## LaInSb$_{2}$ [P4/mmm, tetragonal]
r2SCAN+rVV10 results
lanthanum 5d density of states at the Fermi energy per eV per lanthanum atom: 0.39
lanthanum 4f density of states at the Fermi energy per eV per lanthanum atom: 0.18
indium 5s density of states at the Fermi energy per eV per indium atom: 0.13
indium 5p density of states at the Fermi energy per eV per indium atom: 0.26
antimony 5s density of states at the Fermi energy per eV per antimony atom: 0.029
antimony 5p density of states at the Fermi energy per eV per antimony atom: 0.47

## Sr$_{2}$IrN [I$\bar{4}$2d, tetragonal]
r2SCAN+rVV10 results
strontium 4d density of states at the Fermi energy per eV per strontium atom: 0.55
iridium 5d density of states at the Fermi energy per eV per iridium atom: 0.38
nitrogen 2p density of states at the Fermi energy per eV per nitrogen atom: 0.21

## Sc$_{2}$Zn$_{16}$Ga [R3m, rhombohedral]
r²SCAN results
scandium 3d density of states at the Fermi energy per eV per scandium atom: 0.65
zinc 3d density of states at the Fermi energy per eV per zinc atom: 0.005
gallium 4s density of states at the Fermi energy per eV per gallium atom: 0.027
gallium 4p density of states at the Fermi energy per eV per gallium atom: 0.18

## Ba2Au3Sn4Ge [P-4m2]
r²SCAN results
barium 5d density of states at the Fermi energy per eV per barium atom: 0.42
gold 5d density of states at the Fermi energy per eV per gold atom: 0.13
tin 5s density of states at the Fermi energy per eV per tin atom: 0.070
tin 5p density of states at the Fermi energy per eV per tin atom: 0.54
germanium 4s density of states at the Fermi energy per eV per germanium atom: 0.049
germanium 4p density of states at the Fermi energy per eV per germanium atom: 0.31

## ThZn$_{4}$ [I4/mmm, tetragonal]
r²SCAN results
thorium 6d density of states at the Fermi energy per eV per thorium atom: 1.05
thorium 5f density of states at the Fermi energy per eV per thorium atom: 0.26
zinc 3d density of states at the Fermi energy per eV per zinc atom: 0.011

## TiNiZn2 [I4/mmm]
r²SCAN results
titanium 3d density of states at the Fermi energy per eV per titanium atom: 0.94
nickel 3d density of states at the Fermi energy per eV per nickel atom: 0.46
zinc 3d density of states at the Fermi energy per eV per zinc atom: 0.010

## Pd3ZnAl2 [P4/mmm]
r²SCAN results
palladium 4d density of states at the Fermi energy per eV per palladium atom: 0.22
zinc 3d density of states at the Fermi energy per eV per zinc atom: 0.007
aluminum 3p density of states at the Fermi energy per eV per aluminum atom: 0.32

## SrLaAuSi3 [Fmmm]
r²SCAN results
strontium 4d density of states at the Fermi energy per eV per strontium atom: 0.62
lanthanum 5d density of states at the Fermi energy per eV per lanthanum atom: 0.91
lanthanum 4f density of states at the Fermi energy per eV per lanthanum atom: 0.082
gold 5d density of states at the Fermi energy per eV per gold atom: 0.062
silicon 3p density of states at the Fermi energy per eV per silicon atom: 0.16

## La$_{3}$Rh$_{4}$In$_{2}$ [C2/m, monoclinic]
r²SCAN results
lanthanum 5d density of states at the Fermi energy per eV per lanthanum atom: 0.60
lanthanum 4f density of states at the Fermi energy per eV per lanthanum atom: 0.065
rhodium 4d density of states at the Fermi energy per eV per rhodium atom: 0.39
indium 5s density of states at the Fermi energy per eV per indium atom: 0.052
indium 5p density of states at the Fermi energy per eV per indium atom: 0.54

## ZnSi2P3 [Imm2]
r²SCAN results
zinc 3d density of states at the Fermi energy per eV per zinc atom: 0.005
silicon 3p density of states at the Fermi energy per eV per silicon atom: 0.19
phosphorus 3p density of states at the Fermi energy per eV per phosphorus atom: 0.092

## MoIr$_{2}$Pt [Ama2, orthorhombic]
r²SCAN results
molybdenum 4d density of states at the Fermi energy per eV per molybdenum atom: 0.89
iridium 5d density of states at the Fermi energy per eV per iridium atom: 0.64
platinum 5d density of states at the Fermi energy per eV per platinum atom: 0.52

## TaPd$_{7}$Pt$_{4}$ [P$\bar{1}$, triclinic]
r²SCAN results
tantalum 5d density of states at the Fermi energy per eV per tantalum atom: 0.27
palladium 4d density of states at the Fermi energy per eV per palladium atom: 0.80
platinum 5d density of states at the Fermi energy per eV per platinum atom: 1.16

## Ba2Mg2Zn [C2/c]
r²SCAN results
barium 5d density of states at the Fermi energy per eV per barium atom: 1.12
zinc 3d density of states at the Fermi energy per eV per zinc atom: 0.004

## Fe$_{2}$RuIr$_{9}$ [P4/mmm, tetragonal]
r²SCAN results
iron 3d density of states at the Fermi energy per eV per iron atom: 0.55
ruthenium 4d density of states at the Fermi energy per eV per ruthenium atom: 0.94
iridium 5d density of states at the Fermi energy per eV per iridium atom: 0.71

## Sc2NiP [Amm2]
r²SCAN results
scandium 3d density of states at the Fermi energy per eV per scandium atom: 0.63
nickel 3d density of states at the Fermi energy per eV per nickel atom: 0.29
phosphorus 3p density of states at the Fermi energy per eV per phosphorus atom: 0.062

## Ba₂AuTe₂F₂ [P4̄m2, tetragonal]
r2SCAN+rVV10 results
barium 5d density of states at the Fermi energy per eV per barium atom: 0.11
gold 5d density of states at the Fermi energy per eV per gold atom: 0.45
tellurium 5s density of states at the Fermi energy per eV per tellurium atom: 0.016
tellurium 5p density of states at the Fermi energy per eV per tellurium atom: 1.04
fluorine 2p density of states at the Fermi energy per eV per fluorine atom: 0.020